Calculated properties

Within r2SCAN, P located at the Σ5 (001) twist grain boundary of fcc Ir (one solute per 0.74 nm² of GB, occupying the Ir site that is most compressed) (remark: this method missed its lab check) is found to have a segregation energy relative to a substitutional site in bulk Ir (negative = favorable segregation) of -0.26 eV.